free-standing Hf$_{0.5}$Zr$_{0.5}$O$_{2}$ slab (parent phase: tetragonal P42/nmc, orientation: (112), cation layers: 7), indexed on a 3.6 × 3.6 × 5.2 Å cell, Hf and Zr in alternate planes, bare; r2SCAN+rVV10 (remark: not checked against measurements; it may have no barrier to the lower form; only metastable); average M–O_2c bond length at the higher-vacuum-level surface 2.01 Å; mean QTAIM charge of O coordinated by 2 cations at the surface with the higher vacuum level -1.25 e; average M–O_3c bond length at the higher-vacuum-level surface 2.11 Å; mean QTAIM charge of O coordinated by 3 cations at the surface with the higher vacuum level -1.31 e